Computed values

| Compound | Symmetry | System | Method | Calculated band gap [eV] |
|---|---|---|---|---|
| Sc3Al2B3N8 | Pmm2 | on the lattice of Ga3Al2B3N8 | rev-vdW-DF2 | 0.2 |